DFT results

Formula  Symmetry  Method  Remark  Energy of mixing from In4GaSb5 and In4GaAs5 in the Imm2 structure [meV/atom]
In<sub>4</sub>GaSb<sub>2</sub>As<sub>3</sub>  Cm  rSCAN  doubtful: it includes the strain energy of another functional's geometry  11.70